| formula | case | functional | remark | ¹⁷O quadrupole coupling constant (C_Q) [MHz] |
|---|---|---|---|---|
| non-crystalline InGaZnO₄ | O atom (bonded to 1 Ga and 3 Zn; 3.43 Å from the defect) at interstitial H (charge -1; as H on metal; nearest metals Zn at 1.8 Å, In at 1.8 Å, In at 2.6 Å, In at 3.2 Å and Ga at 3.3 Å) | LAK on r2SCAN geometries | such values missed their lab check; a learned potential made the glass; usually not the lowest form at this charge; includes a lasting rearrangement of the glass | -3.16 |